{"compound": "Cu2GaBS4", "space_group": "I-4", "method": "r²SCAN", "S 3p electron count per atom (filled states)": 4.6, "centre of gravity of the occupied S 3p states with respect to the top of the valence band [eV]": -4.51}
{"compound": "ScCuSrTe2S", "space_group": "Cmcm, no. 63", "method": "r²SCAN", "Cu 3d electron count per atom (filled states)": 9.8, "centre of gravity of the occupied Cu 3d states with respect to the top of the valence band [eV]": -2.38, "Sc 3d electron count per atom (filled states)": 1.7, "centre of gravity of the occupied Sc 3d states with respect to the top of the valence band [eV]": -2.80, "Te 5s electron count per atom (filled states)": 1.8, "centre of gravity of the occupied Te 5s states with respect to the top of the valence band [eV]": -11.15}